Calculated properties

crystal	space group	case	theory	result	expt.
MgAl3GeAsTe2	P21, no. 4	-	HSE06 hybrid DFT	calculated smallest valence-to-conduction band separation at the same k-point 1.70 eV; theoretical density 3.87 g/cm3; E_hull (compound itself excluded from the hull) 55 meV/atom	-
LiMg2Hf2TaN6	Fddd, no. 70	-	an optimally tuned hybrid (PBE-based, with a spin-orbit correction)	calculated energy difference ΔE_g between the smallest direct and fundamental band gaps using the optimally tuned (OT) hybrid 0.00 eV	-
AgBiO3	R-3	-	HSE06 hybrid DFT	calculated band gap 0.45 eV	optical gap 0.87 eV (diffuse reflectance)
Hf3BN2(101) surface	Immm, no. 71	sites: 2	the study of adsorption in the RPA (on RPBE's orbitals and structures)	RPA site-preference energy of CO (top minus best other site) 0.14 eV	-
Ba3In2WO9	P-3m1, no. 164	-	r2SCAN meta-GGA	calculated band gap 2.85 eV	-
PtTe	P4/nmm	(001) surface	r2SCAN+rVV10	surface energy σ 0.41 J m⁻²	-
Zn2TiGeO6	R3, no. 146	-	r2SCAN meta-GGA	V/N 10.1 Å³ per atom	-
NiCuZn2	P4/mmm	(111) surface, slab: large	the study of adsorption in HSE06+D4 (starting from r2SCAN's structures)	H* adsorption energy ΔE_ads (hybrid DFT, HSE06+D4) -0.47 eV; HSE06-D4 adsorption energy of CH3 0.68 eV; E_ads(H) − E_ads(CH3) (HSE06+D4) -1.15 eV	-